Simulation summary

With PBE, we obtain for a neutral Al-on-Ga antisite (site 1 of 3) in Ga3AlO6 (Cm) (30-atom cell) an average displacement of first-nearest-neighbor atoms away from the defect site of -0.063 angstrom and a maximum host-atom displacement of 0.083 angstrom.
Calculations on a Ti-on-Zr substitution (site 1 of 2) in ordered Hf₀.₂₅Zr₀.₇₅O₂ (#111) (sublattice concentration 1/6) with PBE yield a lattice constant a of 5.101 angstrom, a lattice constant c of 5.154 angstrom, a mean distance between the dopant and its 4 nearest neighbours of 1.885 angstrom and a change in cell volume per atom of -2.413 %.